## a-InGaZnO4 (low density, 4.75 g/cc), In atom (bonded to 5 O; 3.87 Å from the defect) at an O vacancy holding one H (charge -1; as H on metal; the missing O was bonded to 1 In, 1 Ga and 1 Zn; nearest metals Zn at 1.6 Å, Ga at 2.0 Å, In at 2.5 Å, Ga at 3.2 Å and Zn at 3.7 Å)
HSE06 on r²SCAN geometries results
remark: such values missed their lab check, which had only other elements; a learned potential made the glass; metals trap two of the electrons, and in HSE06 such forms are almost never as stable as charge +1
¹¹⁵In nuclear quadrupole coupling constant (C_Q): -217 MHz